We ran r2SCAN+SOC on HfZrHg2 (space group P4mm) and found that its mean density of states in a window of roughly ±0.2 eV centred on EF is 0.843 states/eV per atom and its average electron speed at the Fermi level is 3.605 10⁵ m/s. When InTa7 (space group Fm-3m) (keeping the Zr7In lattice) is calculated with HSE06 hybrid DFT (remark: doubtful: the average over energy may be far from the value at the Fermi level itself, and can even change the other way), the mean density of states in a window of roughly ±0.2 eV centred on EF is 0.970 states/eV per atom. When Pd2PtV (space group P4/mmm) is calculated with DFT (PBEsol), the mean density of states in a window of roughly ±0.2 eV centred on EF is 1.080 states/eV per atom, the average electron speed at the Fermi level is 2.326 10⁵ m/s, the spin polarisation of the electronic states near the Fermi level is 84.18 % and the maximum local spin moment is 1.324 μB. When TaW2B6 (space group R-3m) (-1.5% uniaxial strain along [11-20]) is calculated with r2SCAN+SOC, the mean density of states in a window of roughly ±0.2 eV centred on EF is 0.290 states/eV per atom, the energy difference ΔE with respect to the unstrained lattice is 3.150 meV per atom and the σ_uniaxial (tensile > 0) is -7.684 GPa. When LaPd2Sn (space group R-3m) is calculated with SCAN+rVV10, the mean density of states in a window of roughly ±0.2 eV centred on EF is 0.610 states/eV per atom and the average electron speed at the Fermi level is 5.472 10⁵ m/s. We ran r2SCAN meta-GGA on InMnPd2 (space group Fm-3m) (+1.5% isotropic strain within the (001) plane) and found that its mean density of states in a window of roughly ±0.2 eV centred on EF is 0.420 states/eV per atom, its average electron speed at the Fermi level is 8.378 10⁵ m/s, its spin polarisation of the electronic states near the Fermi level is -18.94 %, its maximum local spin moment is 4.313 μB, its energy difference ΔE with respect to the unstrained lattice is 0.974 meV per atom and its average of the two in-plane principal stresses (tension taken as positive) is 0.720 GPa. In the lab, unstrained InMnPd2 (cubic, Fm-3m) shows an ordered moment of 4.3 μB (for Mn, 4.2 K). When ZrNi2In (space group Fm-3m) (on the lattice of TiNi2In) is calculated with TM, the mean density of states in a window of roughly ±0.2 eV centred on EF is 0.752 states/eV per atom, the average electron speed at the Fermi level is 3.410 10⁵ m/s and the maximum local spin moment is 0.000 μB. We ran r2SCAN meta-GGA on CaLaAuNi (space group Amm2) and found that its mean density of states in a window of roughly ±0.2 eV centred on EF is 0.692 states/eV per atom and its average electron speed at the Fermi level is 3.914 10⁵ m/s.